According to r2SCAN, Ti2Fe2RhIrGa2 (space group P-4m2) has a cell volume per atom of 13.2 Å^3/atom.